Computed values

* m-hafnia, lanthanum–niobium complex (La_Hf–Nb_Hf), charge +2, spin 1, about C1 symmetry, nucleus: Hf with 7 O at 2.02 to 2.51 Å, 6.39 Å from the atom with the most spin: DD-PBE0 on HSE06 geometries atomic spin population (Voronoi partitioning) -0.013 electrons
* 4H-silicon carbide, titanium–nitrogen complex (Ti_Si–N_i), 4H polytype, charge +2, spin 1/2, on the quasi-cubic site of Si, about Cs symmetry, nucleus: C with 4 Si at 1.83 to 1.89 Å, 2.69 Å from the atom with the most spin, mean of 2 alike: r2SCAN on HSE06 geometries atomic spin population (Voronoi partitioning) 0.019 electrons